Simulation summary

Compound, Symmetry, Case, Theory, Remark, Result
melt-quenched amorphous InGaZnO4 (quench rate 270 K/ps), -, "O atom (bonded to 2 In and 2 Zn; 3.48 Å from the defect) at interstitial H (charge +1; as a hydroxyl; nearest metals Ga at 2.5 Å, Zn at 2.5 Å, Ga at 2.7 Å, Ga at 3.4 Å and In at 3.4 Å)", LAK on r²SCAN geometries, such values missed their lab check; a learned potential made the glass, ¹⁷O NMR quadrupolar coupling parameter C_Q -1.89 MHz
amorphous Ga2O3 (a-Ga2O3), -, "Ga atom (bonded to 4 O; 3.47 Å from the defect) at an O vacancy (charge 0; the missing O was bonded to 3 Ga; nearest metals Ga at 1.1 Å, Ga at 1.7 Å, Ga at 2.6 Å, Ga at 3.1 Å and Ga at 3.5 Å)", r2SCAN meta-GGA, not checked against measurements; a learned potential made the glass; with the core hole its sign may differ, initial-state Ga 1s core-level shift (CLS) from the mean Ga binding energy in the defect-free film -0.23 eV; initial-state gallium 1s core-electron binding energy minus that of the same atom without the defect -0.12 eV
wurtzite GaN, P63mc, "Nb on Ga's site, charge +2, no free-carrier scattering, 1e20 defects/cm³", r²SCAN + T-matrix and Boltzmann transport, this method missed its lab check on dopants that give free carriers; the defect's scattering is probably a little low, mean defect scattering rate of 1 THz phonons 0.056 ns⁻¹; mean defect scattering rate of 1.5 THz phonons 0.29 ns⁻¹; mean defect scattering rate of 2 THz phonons 0.90 ns⁻¹; mean defect scattering rate of 3 THz phonons 4.7 ns⁻¹; mean defect scattering rate of 4 THz phonons 25 ns⁻¹; mean defect scattering rate of 6 THz phonons 31 ns⁻¹
amorphous phase of In-Ga-Zn-O with 1:1:2 cation stoichiometry, -, "O atom (bonded to 1 Ga and 2 Zn; to 1 Ga and 3 Zn without the defect; 3.43 Å from the defect) at an O vacancy (charge 0; the missing O was bonded to 1 In, 1 Ga and 2 Zn; nearest metals Zn at 1.6 Å, In at 1.9 Å, Zn at 2.3 Å, Ga at 2.5 Å and Zn at 3.2 Å)", LAK on r²SCAN geometries, such values missed their lab check; a learned potential made the glass; it may ionize in a larger cell; includes a lasting rearrangement of the glass, ¹⁷O NMR quadrupolar coupling parameter C_Q 3.83 MHz
the gas-phase reaction PtBr → Pt + Br, -, -, PBE0-D3(BJ), not checked against measurements; spin-orbit coupling is treated only roughly; a ground state's spin is unsure, bond dissociation enthalpy (BDE) at 298 K 259.6 kJ mol⁻¹; entropy of reaction at 298 K and 1 bar 98 J/(mol K)
bare Co(0001), -, "Mo atom (in F5Mo; bonded to 5 F, and to Co of the surface) of reacted MoF6 (split into F5Mo (on Co) and F (on Co)), coverage 1.19 per nm²", RPBE ΔSCF on r²SCAN+rVV10 geometries, not checked against measurements; other products may be lower; about the mean of a spin-split line; less sure for a transition metal in a compound, shift in Mo 3d5/2 core ionisation energy (binding energy plus adsorbate-free surface work function) relative to molybdenum attached to 6 F in MoF6 gas -8.37 eV
bare MgO(100), -, "reaction Mg* + iPrOH(g) → Mg(OiPr)* + H* (on O) at a top Mg atom (originally bonded to 5 O), 1.41 nm² cell", rev-vdW-DF2//r²SCAN+rVV10, not checked against measurements; a state may be metastable, reaction energy for uptake of the ligand 0.40 eV
Rh(acac)(CO)2 adsorbed on Rh(111) precovered with 10.2 H per nm², -, "1.57 nm² cell, acac: acetylacetonate", RPBE//rev-vdW-DF2, the same calculation in rev-vdW-DF2 missed its lab check on clean surfaces, chemisorption or physisorption energy (negative if bound) -0.40 eV; ΔΔE_ads vs. clean surface (positive = weaker binding) 0.27 eV